First-principles data

Calculations on ordered In$_{0.2}$Al$_{0.8}$As in I-4 with r²SCAN+rVV10 yield a bulk modulus K of 74 GPa. Calculations on VMo2Tc in Fm-3m with r²SCAN yield a bulk modulus K of 268 GPa. Calculations on Cu7Ag in Fm-3m with r²SCAN yield a bulk modulus K of 152 GPa. Calculations on WRe$_{2}$C in P6$_{3}$/mmc with r²SCAN yield a bulk modulus K of 375 GPa. Calculations on Sn$_{2}$AsS in R-3m with GGA-PBEsol yield a bulk modulus K of 67 GPa. With r²SCAN, we obtain for NaCaCu$_{2}$H$_{6}$ in Fm-3m a bulk modulus K of 78 GPa. Calculations on MnCoNi$_{2}$ in P4/mmm with r²SCAN yield a bulk modulus K of 174 GPa. Calculations on HgGe$_{5}$Si$_{2}$SbAs in P3m1 with r²SCAN yield a bulk modulus K of 31 GPa. With r²SCAN+rVV10, we obtain for monoclinic Cs3AlBi2 in P21/c, No. 14 a bulk modulus K of 12 GPa. Calculations on Ti$_{2}$TcFe in Fm-3m with r²SCAN yield a bulk modulus K of 170 GPa. Calculations on MnCoNi$_{6}$ in Fm-3m with r²SCAN yield a bulk modulus K of 205 GPa. Calculations on B$_{5}$CN$_{4}$ in Immm with r²SCAN yield a bulk modulus K of 120 GPa. With r²SCAN, we obtain for InS in Immm a bulk modulus K of 40 GPa. Calculations on LuHf$_{3}$Pt$_{4}$Sn$_{4}$ in P-43m with r²SCAN yield a bulk modulus K of 141 GPa. With r²SCAN, we obtain for BeB2 in Cmcm a bulk modulus K of 176 GPa. Experimentally, BeB2 (P6/mmm) has a bulk modulus of 163 GPa (ceramic, contains a small amount of Be2B, sample density 2.25 g/cm3). With r²SCAN, we obtain for BiSnSbO$_{6}$ in P312 a bulk modulus K of 146 GPa. With r²SCAN, we obtain for GdCuO$_{2}$ in Pnma a bulk modulus K of 110 GPa. With r²SCAN+rVV10, we obtain for Be$_{2}$MnTe$_{3}$ in Imm2 a bulk modulus K of 53 GPa. Calculations on Pb$_{2}$Se$_{11}$ in P2$_{1}$ with r²SCAN+rVV10 yield a bulk modulus K of 22 GPa. Calculations on Zn$_{4}$Ga$_{2}$Te$_{5}$ in I4$_{1}$/amd with r²SCAN+rVV10 yield a bulk modulus K of 51 GPa. Calculations on ordered Na$_{2}$Sn$_{0.5}$Ge$_{0.5}$BrCl$_{3}$ in Pm with r²SCAN+rVV10 yield a bulk modulus K of 24 GPa. Calculations on Os$_{2}$IrB$_{6}$ in Cmcm with r²SCAN yield a bulk modulus K of 321 GPa. Calculations on SbTeI in C2/m with r²SCAN+D4 yield a bulk modulus K of 18 GPa. With r²SCAN, we obtain for CsAg$_{2}$TaTe$_{4}$ in Ama2 a bulk modulus K of 14 GPa. Calculations on CaFe$_{3}$NiP$_{12}$ in R-3 with r²SCAN yield a bulk modulus K of 156 GPa. Calculations on Zr$_{3}$Cu$_{2}$AlN in Fd-3m with GGA-PBEsol yield a bulk modulus K of 159 GPa. Calculations on Nb$_{3}$MoC$_{4}$ in Pm-3m with r²SCAN yield a bulk modulus K of 320 GPa. With r²SCAN+rVV10, we obtain for Bi$_{6}$CdTe$_{4}$ in R-3m a bulk modulus K of 36 GPa. With r²SCAN, we obtain for CuAlGeSiN4 in Pc a bulk modulus K of 212 GPa. With r²SCAN+rVV10, we obtain for 2H-LiTaSe$_{2}$ a bulk modulus K of 79 GPa. Calculations on Fe$_{3}$Co$_{2}$Al in P-3m1 with r²SCAN yield a bulk modulus K of 184 GPa. Calculations on KTaW2Si6N12 in P-62m with r²SCAN yield a bulk modulus K of 115 GPa.